Computed values

1. hexagonal WN (P-6m2), ε_[11-20] = -0.75%, uniaxial: PBE (remark: without LO-TO splitting) top optical phonon 461 cm⁻¹